Computed values

DFT (PBEsol) predicts that an interstitial F atom (F_i) in Nb4TaC4 (space group I4/m) has a change of the cell's net moment with one F atom added of 0.00 μB. DFT (r2SCAN) predicts that an interstitial F atom (F_i) in ruthenium trioxide (space group P6322) has a change of the cell's net moment with one F atom added of 0.00 μB.